{"compound": "SiGe2N4", "space_group": "P21/m", "method": "DFT-LDA", "remark": "doubtful: it includes the strain energy of another functional's geometry", "formation energy from the elements [eV/atom]": -0.68}
{"compound": "Cd5HgS3Te2Se", "space_group": "Pm, No. 6", "method": "PET-OMAD-S+D3(BJ) (machine-learned potential)", "formation energy from the elements [eV/atom]": -0.42}
{"compound": "LuInO3", "space_group": "C2/m", "method": "GGA-PBE", "formation energy from the elements [eV/atom]": -2.56}
{"compound": "ZrPtSe2Te2", "space_group": "Pm", "method": "vdW-DF-cx", "remark": "doubtful: it includes the strain energy of another functional's geometry", "formation energy from the elements [eV/atom]": -0.73}
{"compound": "TaNbSe8", "space_group": "P422, No. 89", "method": "GGA-PBEsol", "remark": "doubtful: it includes the strain energy of another functional's geometry", "formation energy from the elements [eV/atom]": -0.55}
{"compound": "MgZnO2", "space_group": "R3m, No. 160", "method": "GGA-PBE", "formation energy from the elements [eV/atom]": -2.04}
{"compound": "SnSiO4", "space_group": "I41/amd, No. 141", "method": "MACE-MPA-0+D3(BJ) (machine-learned potential)", "formation energy from the elements [eV/atom]": -2.33}
{"compound": "Hf3Ge2", "space_group": "P4/mbm, No. 127", "method": "PET-OMAD-S (machine-learned potential)", "formation energy from the elements [eV/atom]": -0.77}
{"compound": "Ga8TeSe3S4", "system": "freestanding sheet", "method": "DFT-LDA", "formation energy from the elements [eV/atom]": -0.56}
{"compound": "Sc2AlAs3", "space_group": "Immm", "method": "DFT-LDA", "remark": "doubtful: it includes the strain energy of another functional's geometry", "formation energy from the elements [eV/atom]": -1.00}
{"compound": "Pt4GeSi3", "space_group": "Pm", "method": "PET-MAD-S 1.6 (machine-learned potential)", "formation energy from the elements [eV/atom]": -0.63}
{"compound": "RuNi2Si6", "space_group": "P-3m1, No. 164", "method": "GGA-PBEsol", "formation energy from the elements [eV/atom]": -0.43}
{"compound": "Pb2Sn2S3Se3", "space_group": "C2/m", "system": "sheet, 1 layer", "method": "rVV10", "remark": "doubtful: it includes the strain energy of another functional's geometry", "formation energy from the elements [eV/atom]": -0.30}
{"compound": "In2AlP3", "space_group": "Imm2, No. 44", "method": "GGA-PBEsol", "formation energy from the elements [eV/atom]": -0.33}
{"compound": "Na3Ba3BiP2", "space_group": "P-6, No. 174", "method": "GGA-PBEsol", "formation energy from the elements [eV/atom]": -0.78}
{"compound": "CoNi4Al2Si3", "space_group": "Amm2", "method": "BLYP", "remark": "doubtful: it includes the strain energy of another functional's geometry", "formation energy from the elements [eV/atom]": -0.26}
{"compound": "MgSn2GeO4", "space_group": "Pm, No. 6", "system": "freestanding sheet, 1-layer slab", "method": "r2SCAN+rVV10", "formation energy from the elements [eV/atom]": -1.52}
{"compound": "Si5GeN8", "space_group": "Cc, No. 9", "method": "MACE-MPA-0 (machine-learned potential)", "formation energy from the elements [eV/atom]": -0.99}
{"compound": "MoW3Ge4Si4", "space_group": "I4mm, No. 107", "method": "GGA-PBE", "remark": "doubtful: it includes the strain energy of another functional's geometry", "formation energy from the elements [eV/atom]": -0.07}
{"compound": "MnBiSbTe4", "space_group": "R3m, No. 160", "system": "freestanding sheet, 1-layer slab", "method": "SCAN", "remark": "doubtful: it includes the strain energy of another functional's geometry", "formation energy from the elements [eV/atom]": -0.20}
{"compound": "Ca2Cd2SbAsI2", "space_group": "Fmm2, No. 42", "method": "MS2", "formation energy from the elements [eV/atom]": -0.68}
{"compound": "SnBiSbTe4", "space_group": "R3m", "system": "sheet, 1 layer", "method": "DFT-LDA", "remark": "doubtful: it includes the strain energy of another functional's geometry", "formation energy from the elements [eV/atom]": -0.16}
{"compound": "In2SeS", "space_group": "P63mc, No. 186", "method": "optB88-vdW", "remark": "doubtful: it includes the strain energy of another functional's geometry", "formation energy from the elements [eV/atom]": -0.55}
{"compound": "xenotime YPO4", "method": "r2SCAN+rVV10", "formation energy from the elements [eV/atom]": -3.36}